Task: estimate the r²SCAN+rVV10 result for an inhibitor layer of butanethiol (bound by BuSH → C4H9S* + ½ H2) on bare molybdenum(110) (supercell area of 1.54 nm²) (remark: this method missed its lab check on layers' densities and losses).
Answer: reaction energy per added molecule from 0 to 0.7 per nm² -3.02 eV, reaction energy per added molecule from 0.7 to 1.3 per nm² -2.99 eV, reaction energy per added molecule from 1.3 to 2 per nm² -2.92 eV, reaction energy per added molecule from 2 to 2.6 per nm² -3.06 eV, reaction energy per added molecule from 2.6 to 3.3 per nm² -2.61 eV and reaction energy per added molecule from 3.3 to 3.9 per nm² -2.76 eV

Task: estimate the optB88-vdW on rev-vdW-DF2 geometries result for an ordered monolayer of the sulfonic acid C12H26O3S (R-SO3H → RSO3* + H*, R = dodecyl, H* on a surface anion) on bare monoclinic HfO2(001) (remark: not checked against measurements; a small difference, which magnifies errors; at one density or more, includes a rearrangement of the surface).
Answer: grafting energy per additional molecule between grafting densities of 2.53 and 3.79 nm⁻² (negative = favourable) -4.3 eV

Task: estimate the BEEF-vdW on rev-vdW-DF2 geometries result for an ordered monolayer of the phosphonic acid C12H27O3P (R-PO(OH)2 → RPO3* + H2, R = dodecyl) on (111) face of bare copper (remark: not checked against measurements; a small difference, which magnifies errors).
Answer: grafting energy per additional molecule between grafting densities of 3.64 and 4.55 nm⁻² (negative = favourable) -2.3 eV

Q: What does r²SCAN+rVV10 give for an inhibitor layer of butanoic acid (bound by nPrCOOH → C4H7O2* + ½ H2) on clean TiN (100) facet (supercell area of 1.78 nm²) (remark: this method missed its lab check on layers' densities and losses; its electronic state is in doubt)?
A: The reaction energy per added molecule from 3.9 to 4.5 per nm² is -2.48 eV, the reaction energy per added molecule from 4.5 to 5 per nm² is -2.69 eV, the reaction energy per added molecule from 5 to 5.6 per nm² is -2.23 eV and the reaction energy per added molecule from 5.6 to 6.2 per nm² is 0.61 eV.

Task: estimate the rev-vdW-DF2//r²SCAN+rVV10 result for an inhibitor layer of methanethiol (bound by MeSH → CH3S* + ½ H2) on bare tungsten(110) (supercell area of 1.48 nm²) (remark: r2SCAN+rVV10 missed its lab check on layers' densities and losses; its electronic state is in doubt).
Answer: reaction energy per added molecule from 0 to 0.7 per nm² -2.37 eV, reaction energy per added molecule from 0.7 to 1.3 per nm² -2.34 eV, reaction energy per added molecule from 1.3 to 2 per nm² -2.33 eV, reaction energy per added molecule from 2 to 2.7 per nm² -2.31 eV, reaction energy per added molecule from 2.7 to 4 per nm² -2.24 eV and reaction energy per added molecule from 4 to 4.7 per nm² -1.99 eV

Task: estimate the rev-vdW-DF2 result for an ordered monolayer of the aminosilane C6H17NSi (O-H* + R-SiMe2(NMe2) → O-SiMe2R* + HNMe2, R = ethyl) on hydroxylated α-Al2O3(0001), with 15.3 bridging OH per nm² (remark: not checked against measurements; a small difference, which magnifies errors).
Answer: grafting energy per additional molecule between grafting densities of 2.04 and 2.56 nm⁻² (negative = favourable) -0.6 eV and grafting energy per additional molecule between grafting densities of 2.56 and 3.41 nm⁻² (negative = favourable) 2.7 eV

Task: estimate the optB88-vdW on rev-vdW-DF2 geometries result for an ordered monolayer of the aminosilane C16H37NSi (O-H* + R-SiMe2(NMe2) → O-SiMe2R* + HNMe2, R = dodecyl) on (0001) face of α-quartz (SiO2) carrying 9.7 geminal silanol groups per square nanometre (remark: not checked against measurements; a small difference, which magnifies errors).
Answer: grafting energy per additional molecule between grafting densities of 1.95 and 2.44 nm⁻² (negative = favourable) -1.6 eV and grafting energy per additional molecule between grafting densities of 2.44 and 3.25 nm⁻² (negative = favourable) -0.7 eV

Task: estimate the BEEF-vdW on rev-vdW-DF2 geometries result for an ordered monolayer of the carboxylic acid C12H24O3 (R-COOH → RCOO* + H*, R = 11-hydroxyundecyl, H* on a surface anion) on bare m-WO3(001) surface (remark: not checked against measurements; a small difference, which magnifies errors; at one density or more, protons moved, so the layer isn't quite the equation's product).
Answer: grafting energy per additional molecule between grafting densities of 1.84 and 3.69 nm⁻² (negative = favourable) -1.8 eV

Task: estimate the optB88-vdW//r²SCAN+rVV10 result for an inhibitor layer of benzotriazole (bound by benzotriazole → C6H5N3*) on bare ruthenium(0001) (supercell area of 1.57 nm²) (remark: r2SCAN+rVV10 missed its lab check on layers' densities and losses).
Answer: reaction energy per added molecule from 0 to 0.6 per nm² -3.90 eV, reaction energy per added molecule from 0.6 to 1.3 per nm² -3.50 eV, reaction energy per added molecule from 1.3 to 1.9 per nm² -3.02 eV and reaction energy per added molecule from 1.9 to 2.5 per nm² -2.43 eV